Simulation summary

Pt2PdTe6, (11-20) film, about 10 Å thick ({10-10} on the underlying hexagonal axes) by DFT-PBEsol → lattice parameter a 5.134 angstrom, b lattice parameter 12.12 angstrom, average nearest-neighbor distance 2.640 angstrom, distance between the outermost atomic planes 9.078 angstrom